According to LC-ωPBE-D3(BJ)/SMD//B3LYP-D4, Si–Ge bond cleavage in SiH$_{2}$(GeH$_{3}$)-GeH$_{3}$ (a cluster model of SiGe) by HF in aqueous solution (1 M etchant, 6 more waters treated explicitly, associative channel) (remark: this method missed its lab check; no saddle was found, so a constrained structure stands in for it) has a G$_{rel}$(TS2) at 25 °C (Si–Ge bond rupture, isolated reactants = 0) of 108.5 kJ mol⁻¹. According to PBE0-D3(BJ)/SMD//B3LYP-D4, the aqueous cleavage of the Si-Ge bond of SiH3-GeH3 (a cluster model of SiGe) by HF2⁻ with NH4⁺ (3 further explicit waters, etchant at 1 mol/L, its parts already together, associative path) (remark: this method missed its lab check; no saddle was found, so a constrained structure stands in for it) has a G$_{rel}$(TS2) at 25 °C (Si–Ge bond rupture, isolated reactants = 0) of 88.6 kJ mol⁻¹. According to r2SCAN-D4/SMD//B3LYP-D4, the aqueous cleavage of the Si-O bond of Si(OSiH3)2F-OSiH3 (a cluster model of SiO2) by F⁻ (3 further explicit waters, etchant at 1 mol/L, associative path) (remark: this method missed its lab check; no saddle was found, so a constrained structure stands in for it) has a G$_{rel}$(TS2) at 25 °C (Si–O bond rupture, isolated reactants = 0) of 64.2 kJ mol⁻¹. At the ωB97M-V/SMD//B3LYP-D4 level, W–O bond cleavage in WO$_{2}$(OH)-OWO$_{2}$OH (a cluster model of WO$_{3}$) by H$_{3}$PO$_{4}$ in aqueous solution (6 added explicit waters, c(etchant) = 1 mol/L, via initial addition of the new group to the metal) (remark: this method missed its lab check; the vibrations don't confirm a saddle; includes the metal's uptake of water; the metal may hold too few waters; forms with a further bridge, which can be much lower, were left out) shows a G$_{rel}$(TS2) at 25 °C (W–O bond rupture, isolated reactants = 0) of -22.0 kJ mol⁻¹. According to ωB97M-V/C-PCM//B3LYP-D4, the aqueous cleavage of the Si-Si bond of Si(OH)2-Si on an edge of a ten-atom cage cut from silicon and capped with H, as on a (100) face (a cluster model of silicon) by acid hydrolysis with H3O⁺ (1 M etchant, +3 explicit H2O, direct reaction, no adduct formed) (remark: this method missed its lab check; in ωB97M-V/SMD it lies below a neighboring minimum, so is no barrier from that side; probably too high, as the hydronium must stay beside the bond) has a free energy of the second transition state (2 hydrogen transfers) with respect to the isolated reactants at 25 °C of 130.1 kJ mol⁻¹. According to PBE0-D3(BJ)/SMD//B3LYP-D4, the aqueous cleavage of the Si-F bond of Si(SiH3)3-F (a cluster model of silicon after a halogen's etch) by water (6 further explicit waters, in pure water, associative path) (remark: this method missed its lab check; no saddle was found, so a constrained structure stands in for it) has a G$_{rel}$(TS2) at 25 °C (Si–F bond rupture, isolated reactants = 0) of 54.0 kJ mol⁻¹. At the ωB97M-V/C-PCM//B3LYP-D4 level, hydrolytic Si–O cleavage facilitated by aqueous ethylenediamine in a Si(OSiH$_{3}$)$_{3}$-OH cluster representing SiO$_{2}$ (1 M etchant, 3 more waters treated explicitly, associative channel) (remark: this method missed its lab check; in ωB97M-V/SMD it lies below a neighboring minimum, so is no barrier from that side) shows a free energy of the hydrogen-transfer transition state TS2 with respect to the isolated reactants at 25 °C of 34.4 kJ mol⁻¹. At the PBE0-D3(BJ)/SMD//B3LYP-D4 level, the aqueous cleavage of the Si-O bond of Si(OH)2F-OSi(OH)3 (a cluster model of SiO2) by water (2 further explicit waters, in pure water, associative path) (remark: this method missed its lab check; in ωB97M-V/SMD it lies below a neighboring minimum, so is no barrier from that side) shows a free energy of the hydrogen-transfer transition state TS2 with respect to the isolated reactants at 25 °C of 44.9 kJ mol⁻¹ and a ΔG(TS3, H transfer) vs. separated reactants at 25 °C of 51.7 kJ mol⁻¹. At the PBE0-D3(BJ)/SMD//B3LYP-D4 level, the reaction of Si(OH)$_{2}$F-OH with water, assisted by H$_{3}$PO$_{4}$, that cleaves its Si-O bond in aqueous solution (1 M etchant, 3 more waters treated explicitly, associative channel) (remark: this method missed its lab check; in ωB97M-V/SMD it lies below a neighboring minimum, so is no barrier from that side) shows a free energy of the second transition state (2 hydrogen transfers) with respect to the isolated reactants at 25 °C of 37.4 kJ mol⁻¹. According to r2SCAN-D4/SMD//B3LYP-D4, the aqueous oxidation of the Al-Sb bond of Al(OH)2(H2O)-SbH2 (a cluster model of AlSb) by H2O2 (3 further explicit waters, etchant at 1 mol/L, multistep oxidation) (remark: this method missed its lab check; includes the metal's uptake of water; the metal may hold too few waters) has a free energy of the hydrogen-transfer transition state TS2 with respect to the isolated reactants at 25 °C of 7.7 kJ mol⁻¹ and a relative free energy of the third TS with respect to the separated reactants, Sb-O forms, Al-Sb breaks, O-O breaks and H transfers, 25 °C of -13.0 kJ mol⁻¹. According to LC-ωPBE-D3(BJ)/SMD//B3LYP-D4, the aqueous cleavage of the Si-O bond of Si(OH)-O at a corner of the cube Si8O12, whose other corners bear H (a cluster model of SiO2) by acid hydrolysis with H3O⁺ (1 M etchant, 3 more waters treated explicitly, associative channel) (remark: this method missed its lab check; in ωB97M-V/SMD it lies below a neighboring minimum, so is no barrier from that side; probably too high, as the hydronium must stay beside the bond) has a free energy of the second transition state (2 hydrogen transfers) with respect to the isolated reactants at 25 °C of 93.3 kJ mol⁻¹. At the r2SCAN-D4/SMD//B3LYP-D4 level, water attack facilitated by H$_{3}$PO$_{4}$(aq) on the SiN_x model cluster Si(OH)$_{3}$-NHSiF$_{3}$ with rupture of the Si–N bond (1 M etchant, 3 more waters treated explicitly, associative channel) (remark: this method missed its lab check; in ωB97M-V/SMD it lies below a neighboring minimum, so is no barrier from that side) shows a free energy of the hydrogen-transfer transition state TS2 with respect to the isolated reactants at 25 °C of 39.4 kJ mol⁻¹ and a ΔG(separated reactants → Si-N cleavage TS3) at 25 °C of 38.3 kJ mol⁻¹. According to ωB97M-V/SMD//B3LYP-D4, Ge–O bond cleavage in Ge(OH)$_{3}$-OSiH$_{3}$, a cluster model of oxidized SiGe, via acidic hydrolysis with H$_{3}$O⁺ in aqueous solution (without additional explicit water molecules, etchant 1 mol L⁻¹, associative route) (remark: this method missed its lab check; the vibrations don't confirm a saddle; with so few waters the separated reactants lie too high, so the etchant seems too reactive) has a G$_{rel}$(TS2) at 25 °C (Ge–O bond rupture, isolated reactants = 0) of 45.9 kJ mol⁻¹. According to LC-ωPBE-D3(BJ)/SMD//B3LYP-D4, Si–N scission in SiCN by F⁻(aq) with NH$_{4}$⁺(aq) (cluster model: Si(CH$_{3}$)$_{2}$(NH$_{2}$)-NHSiH$_{3}$) (associative route in 1 M pre-associated etchant with 3 extra explicit solvent waters) (remark: this method missed its lab check; in ωB97M-V/SMD it lies below a neighboring minimum, so is no barrier from that side) has a G$_{rel}$(TS2) at 25 °C (Si–N bond rupture, isolated reactants = 0) of 42.3 kJ mol⁻¹. At the PBE0-D3(BJ)/SMD//B3LYP-D4 level, the aqueous-phase hydrolysis of the In-P linkage by water in the In(OH)$_{2}$(H$_{2}$O)-PH$_{2}$ cluster representing InP (microsolvated by 6 additional waters, hydrolysis in pure water) (remark: this method missed its lab check; in ωB97M-V/SMD it lies below a neighboring minimum, so is no barrier from that side; includes the metal's uptake of water; the metal may hold too few waters) shows a G$_{rel}$(TS2) at 25 °C (In–P bond rupture, isolated reactants = 0) of 25.8 kJ mol⁻¹. At the r2SCAN-D4/SMD//B3LYP-D4 level, the aqueous cleavage of the Si-Si bond of Si(OH)3-Si(GeH3)3 (a cluster model of SiGe) by HF2⁻ (3 further explicit waters, etchant at 1 mol/L, associative path) (remark: this method missed its lab check; the vibrations don't confirm a saddle) shows a Gibbs free energy of TS2 (Si–Si bond cleavage) relative to the separated reactants at 25 °C of 29.8 kJ mol⁻¹.